| compound | symmetry | theory | result |
|---|---|---|---|
| ReSi7 (rhenium silicide) | P-43m | DFT-r2SCAN | density 3.89 g/cm³; energy above competing phases 512 meV/atom; cohesive energy 4.66 eV/atom; states at Fermi level 0.30 per eV per atom |
| magnesium indium selenide (MgIn2Se4) | R-3m | rev-vdW-DF2 | density 4.89 g/cm³; energy above competing phases -11 meV/atom |
| Tl2BiF5 | Amm2 | r2SCAN+rVV10 | density 8.06 g/cm³; cohesive energy 3.72 eV/atom |
| CABB (Cs2AgBiBr6) | I4/m | r2SCAN+rVV10 | density 4.99 g/cm³; energy above competing phases -5 meV/atom; cohesive energy 2.92 eV/atom |